DFT results

Crystal & Space group & Case & Functional & Remark & Result \\
\hline
nickel telluride Ni$_{3}$Te & P6$_{3}$/mmc & (10$\bar{1}$0) surface plane & r²SCAN+rVV10 & - & vacuum work function 4.50 eV \\
LiAl$_{5}$As$_{4}$S$_{2}$ & Pmc2$_{1}$ & - & r²SCAN+rVV10 & - & calculated smallest direct gap 2.20 eV \\
Ba$_{7}$Si$_{21}$N$_{32}$ & Pm & - & DFT-r2SCAN & - & total magnetic moment per atom 0.00 μB per atom \\
Zr3InN & Cmcm & - & DFT-r2SCAN & - & total magnetic moment per atom 0.00 μB per atom \\
cesium magnesium arsenide CsMgAs & P4/nmm & - & DFT-r2SCAN & - & total magnetic moment per atom 0.00 μB per atom \\
CsGdF4 & Cmcm & - & DFT-r2SCAN & the magnetic order is undecided & total magnetic moment per atom 0.00 μB per atom \\
Mg6O5(O2) & P-3m1 & - & DFT-r2SCAN & - & shear modulus of elasticity 109 GPa; Young's modulus E 265 GPa \\
indium fluoride InF & Cmcm & - & optB86b-vdW & - & formation energy -1.72 eV per atom \\
indium zirconium nitride In$_{2}$Zr$_{9}$N$_{9}$ & I4/mmm & - & DFT-r2SCAN & - & ρ 7.09 g/cc; energy relative to competing phases 81 meV atom⁻¹; E$_{coh}$ 6.62 eV per atom; DOS at E$_{F}$ 0.33 per eV per atom \\
Y$_{3}$W$_{2}$SbO$_{12}$ (1 1 0) & P2 & - & DFT-r2SCAN & - & surface energy σ 0.93 J/m^2 \\
Cu3Cd2Ga & P63/mmc & - & DFT-r2SCAN & - & compression modulus 112 GPa \\
AsTe$_{2}$ & C2/m & - & r²SCAN+rVV10 & - & formation energy 0.05 eV per atom \\